First-principles data

BaSc2Te4 (No. 63)
functional: r2SCAN+rVV10
shortest Sc–Te distance: 2.84 Å
shortest Ba–Te distance: 3.39 Å

RuBiAs (No. 14)
functional: r2SCAN
shortest Ru–As distance: 2.39 Å
shortest Ru–Bi distance: 2.77 Å

C14H12BrNO (No. 4)
functional: r2SCAN+rVV10
shortest H–N distance: 1.01 Å
shortest C–H distance: 1.08 Å
shortest C–O distance: 1.35 Å
shortest C–N distance: 1.37 Å
shortest C–C bond length: 1.38 Å
shortest C–Br distance: 1.90 Å

Y2TaPt3Si4 (P-4m2)
functional: r2SCAN
shortest Pt–Si distance: 2.40 Å
shortest Ta–Si distance: 2.56 Å
shortest Y–Si distance: 3.16 Å

CsW2O2F9 (No. 13)
functional: r2SCAN
shortest W–O distance: 1.69 Å
shortest W–F distance: 1.87 Å
shortest Cs–F distance: 3.13 Å

TlHg3Cl7 (No. 12)
functional: r2SCAN+rVV10
shortest Hg–Cl distance: 2.34 Å
shortest Tl–Cl distance: 3.15 Å

C30H30Cl10N6Pu (No. 2)
functional: r2SCAN+rVV10
shortest N–H distance: 1.03 Å
shortest H–C distance: 1.08 Å
shortest C–C bond length: 1.37 Å
shortest H–Cl distance: 1.91 Å
shortest Pu–Cl distance: 2.58 Å

CrIrO4 (No. 109)
functional: r2SCAN+U
shortest Cr–O distance: 1.93 Å
shortest Ir–O distance: 1.93 Å

Ti4CoNi (No. 216)
functional: r2SCAN
shortest Ti–Co distance: 2.42 Å
shortest Ti–Ni distance: 2.56 Å

VPd5As (P4/mmm)
functional: r2SCAN
shortest Pd–As distance: 2.50 Å
shortest Pd–Pd bond length: 2.77 Å
shortest V–Pd distance: 2.77 Å

Nb2MoSn (P42/mmc)
functional: r2SCAN
shortest Nb–Nb bond length: 2.60 Å
shortest Mo–Mo bond length: 2.62 Å
shortest Nb–Sn distance: 2.92 Å

Cs2TlYCl6 (P21/c)
functional: r2SCAN+rVV10
shortest Y–Cl distance: 2.63 Å
shortest Tl–Cl distance: 3.09 Å
shortest Cs–Cl distance: 3.45 Å

Rh2InGa2 (No. 127)
functional: r2SCAN
shortest Rh–Ga distance: 2.58 Å
shortest Rh–In distance: 2.74 Å

MgIn(BO3)2 (No. 148)
functional: r2SCAN
shortest B–O distance: 1.37 Å
shortest Mg–O distance: 2.10 Å
shortest In–O distance: 2.17 Å

SrPtP2 (No. 10)
functional: r2SCAN
shortest P–P bond length: 2.25 Å
shortest Pt–P distance: 2.39 Å
shortest Sr–P distance: 3.02 Å

V2Ni9Cu (No. 123)
functional: r2SCAN
shortest V–Ni distance: 2.40 Å
shortest Ni–Ni bond length: 2.46 Å
shortest Ni–Cu distance: 2.48 Å

Ba4Sr3 (No. 139)
functional: r2SCAN
shortest Ba–Sr distance: 4.32 Å

Y3ScO (No. 221)
functional: r2SCAN
shortest Y–O distance: 2.45 Å
shortest Y–Sc distance: 3.46 Å

RbK4Br5 (No. 139)
functional: r2SCAN+rVV10
shortest K–Br distance: 3.25 Å
shortest Rb–Br distance: 3.31 Å

KSr2GaO4 (No. 63)
functional: r2SCAN
shortest Ga–O distance: 1.81 Å
shortest Sr–O distance: 2.43 Å
shortest K–O distance: 3.03 Å

Sr2FeO3I (No. 129)
functional: r2SCAN+U+rVV10
shortest Fe–O distance: 1.89 Å
shortest Sr–O distance: 2.43 Å
shortest Sr–I distance: 3.30 Å

MnSc3Se6 (No. 148)
functional: r2SCAN
shortest Mn–Se distance: 2.52 Å
shortest Sc–Se distance: 2.65 Å

La7BiS5 (No. 63)
functional: r2SCAN+rVV10
shortest La–S distance: 2.86 Å
shortest La–Bi distance: 3.26 Å

Li6CoF8 (No. 225)
functional: r2SCAN+U
shortest Co–F distance: 2.00 Å
shortest Li–F distance: 2.04 Å